Simulation summary

compound	case	functional	remark	charge state stable throughout the band gap of Si₀.₇₅Ge₀.₂₅ [e]
N dangling bond (backed by two Si) with added F near the interface of nitrided SiO2 on Si0.75Ge0.25(110) strained to Si	at a depth of 0.2 Å in the Si₀.₇₅Ge₀.₂₅ from interface 2	hybrid DFT (HSE06)	one site in one model; shallow levels aren't counted; a lower structure may be missing	0.00